| Compound | Space group | Case | Theory | Remark | Energy of the overall reaction per atom removed [eV] |
|---|---|---|---|---|---|
| MnCl2(10-14) surface | - | reaction Mn* + 2 Cl* + 2 CH3SH(g) → Mn vacancy + Mn(SCH3)2(g) + 2 HCl(g) at a top Mn atom (originally bonded to 5 Cl), 1.58 nm² cell | ωB97M-V//r²SCAN+rVV10 | r2SCAN+rVV10 missed its lab check on which materials etch | 4.67 |
| (11-20) face of alpha-AlF3 | - | reaction Al* + 3 F* + 2 Zn(C2H5)2(g) → Al vacancy + AlF(C2H5)2(g) + 2 ZnF(C2H5)(g) at a top Al atom (originally bonded to 5 F), 1.39 nm² cell | RPBE//r²SCAN+rVV10 | r2SCAN+rVV10 missed its lab check on which materials etch | 3.47 |
| SnF4(001) surface | - | reaction Sn* + 4 F* + 4 H2O(g) → Sn vacancy + Sn(OH)4(g) + 4 HF(g) at a top Sn atom (originally bonded to 6 F), 1.65 nm² cell | rev-vdW-DF2//r²SCAN+rVV10 | r2SCAN+rVV10 missed its lab check on which materials etch | 4.31 |
| HfF4(100) surface | - | reaction Hf* + 4 F* + Hdmae(g) → Hf vacancy + HfF3(dmae)(g) + HF(g) (dmae = 2-dimethylaminoethoxide) at a top Hf atom (originally bonded to 6 F), 1.52 nm² cell | HSE06-D3(BJ)//r²SCAN+rVV10 | r2SCAN+rVV10 missed its lab check on which materials etch | 2.93 |
| fluorinated monoclinic HfO2(-111), with 18.3 F per nm² | - | reaction Hf* + 4 F* + 4 Si(CH3)3(OCH3)(g) → Hf vacancy + Hf(OCH3)4(g) + 4 SiF(CH3)3(g) at a top Hf atom (originally bonded to 6 F; already out on the surface, 6.3 Å from its lattice site), in a rebuilt form of the surface, 1.31 nm² cell | ωB97M-V//r²SCAN+rVV10 | r2SCAN+rVV10 missed its lab check on which materials etch; the surface has many rebuilt forms, and lower ones may exist; the surface is metastable, as it has a lower form | 2.30 |
| BaF2(111) | - | reaction Ba* + 2 F* + 2 SiI4(g) → Ba vacancy + BaI2(g) + 2 SiFI3(g) at a top Ba atom (originally bonded to 7 F), 1.48 nm² cell | ωB97M-V//r²SCAN+rVV10 | r2SCAN+rVV10 missed its lab check on which materials etch | 4.26 |
| β-ZrF4(100) + 1 ZrF4 unit | - | reaction Zr* + 4 F* + 3 CH3COOH(g) → ZrF(CH3COO)3(g) + 3 HF(g) at the added Zr atom (originally bonded to 6 F), 1.54 nm² cell | rev-vdW-DF2//r²SCAN+rVV10 | r2SCAN+rVV10 missed its lab check on which materials etch | 1.76 |
| CdF2(111) | - | reaction Cd* + 2 F* + 2 H2(g) → Cd vacancy + CdH2(g) + 2 HF(g) at a top Cd atom (originally bonded to 7 F), 1.50 nm² cell | HSE06-D3(BJ)//r²SCAN+rVV10 | r2SCAN+rVV10 missed its lab check on which materials etch | 4.36 |
| HfF4(100) with a single HfF4 unit added | - | reaction Hf* + 4 F* + 2 SiH4(g) → HfH2F2(g) + 2 SiH3F(g) at the added Hf atom (originally bonded to 6 F), 1.52 nm² cell | ωB97M-V//r²SCAN+rVV10 | r2SCAN+rVV10 missed its lab check on which materials etch | 4.15 |
| YF3(010) | - | reaction Y* + 3 F* + 3 SiI4(g) → Y vacancy + YI3(g) + 3 SiFI3(g) at a top Y atom (originally bonded to 8 F), 1.66 nm² cell | RPBE//r²SCAN+rVV10 | r2SCAN+rVV10 missed its lab check on which materials etch | 2.54 |
| periodic bulk crystal of GaF3 | R-3c | etch reaction GaF3(s) + 3 NH3(g) → Ga(NH2)3(g) + 3 HF(g) | r²SCAN+rVV10 | - | 4.37 |
| fluorinated rutile SnO2(110), with 9.3 F per nm² | - | reaction Sn* + 4 F* + NMe3(g) → Sn vacancy + SnF4(NMe3)(g) at a top Sn atom (originally bonded to 5 O and 1 F), 1.29 nm² cell | RPBE//r²SCAN+rVV10 | not checked against measurements; sensitive to the slab's thickness | 1.77 |